Relaxed structures from a DFT study of the reaction SiH3Cl* → SiH2Cl* + H* on Si-terminated tetragonal WSi2(112) precovered with 18.5 W per nm²

They can include metastable forms and reference structures, such as a clean host or a free molecule. Learned potentials proposed many of the starting structures, and made any amorphous part.

A slab (Si60W47), relaxed in rev-vdW-DF2 with the first 48 atoms held:
107
Lattice="12.8777 0 0 -3.2607 9.6582 0 0 0 27.5" pbc="T T F"
Si 3.079 3.092 6
Si 9.518 3.092 6
Si -0.154 6.311 6
Si 6.285 6.311 6
Si 3.051 9.531 6
Si 9.49 9.531 6
Si 5.51 2.3 6.67
Si 11.949 2.3 6.67
Si 2.276 5.519 6.67
Si 8.715 5.519 6.67
Si -0.957 8.739 6.67
Si 5.482 8.739 6.67
W 1.479 1.485 7.322
W 7.918 1.485 7.322
W 4.685 4.705 7.322
W 11.124 4.705 7.322
W 1.451 7.924 7.322
W 7.89 7.924 7.322
Si 3.887 0.671 7.973
Si 10.326 0.671 7.973
Si 0.654 3.89 7.973
Si 7.093 3.89 7.973
Si 3.86 7.109 7.973
Si 10.299 7.109 7.973
Si 3.085 3.098 8.643
Si 9.524 3.098 8.643
Si -0.148 6.317 8.643
Si 6.29 6.317 8.643
Si 3.057 9.537 8.643
Si 9.496 9.537 8.643
W 5.493 2.283 9.294
W 11.932 2.283 9.294
W 2.26 5.503 9.294
W 8.699 5.503 9.294
W -0.973 8.722 9.294
W 5.465 8.722 9.294
Si 1.462 1.468 9.946
Si 7.901 1.468 9.946
Si 4.668 4.688 9.946
Si 11.107 4.688 9.946
Si 1.435 7.907 9.946
Si 7.874 7.907 9.946
Si 3.893 0.676 10.616
Si 10.332 0.676 10.616
Si 0.66 3.896 10.616
Si 7.099 3.896 10.616
Si 3.866 7.115 10.616
Si 10.304 7.115 10.616
W 3.071 3.082 11.293
W 9.516 3.082 11.274
W -0.152 6.314 11.314
W 6.267 6.302 11.273
W 3.05 9.518 11.306
W 9.475 9.533 11.307
Si 5.499 2.281 11.916
Si 8.716 5.528 11.863
Si 5.445 8.694 11.946
Si 11.915 2.285 11.954
Si 2.254 5.492 11.96
Si -0.971 8.727 11.973
Si 1.461 1.497 12.583
Si 7.928 1.458 12.605
Si 4.679 4.682 12.593
Si 11.108 4.716 12.566
Si 1.455 7.918 12.618
Si 7.863 7.914 12.561
W 3.929 0.658 13.214
W 7.117 3.929 13.157
W 10.287 7.148 13.218
W 10.308 0.676 13.255
W 0.66 3.922 13.267
W 3.851 7.081 13.272
Si 3.08 3.074 13.931
Si 9.505 3.05 13.903
Si -0.145 6.284 13.931
Si 9.422 9.57 13.936
Si 6.211 6.251 13.966
Si 3.098 9.497 13.981
Si 8.673 5.617 14.356
Si 5.861 2.306 14.543
Si 5.433 8.601 14.61
Si 11.844 2.361 14.7
Si 2.24 5.375 14.807
Si -0.821 8.95 14.77
W 1.384 1.609 15.15
W 10.98 4.771 15.157
W 7.801 7.8 15.174
W 1.529 8.011 15.249
W 8.091 1.317 15.348
W 4.816 4.541 15.253
W 3.975 1.518 15.961
W 8.031 3.862 16.015
W 10.587 0.561 16.066
W 0.419 4.055 16.225
W 3.791 6.88 16.241
W -2.895 8.748 16.307
W -0.781 6.938 16.35
W 6.284 0.029 16.694
W 6.507 6.072 16.73
W 9.2 6.129 16.774
W 10.495 2.959 16.907
W 2.923 3.788 16.893
W 5.92 2.752 17.097
W 5.453 8.577 17.085
W 0.03 1.691 17.3
W 1.504 6.117 17.342
W 2.319 0.167 17.367
